{"formula": "nickel", "xc": "rSCAN", "net magnetic moment μ [μB/atom]": 0.7, "experiment": "saturation moment per atom 0.616 μB (fcc, ground state, T = 0)"}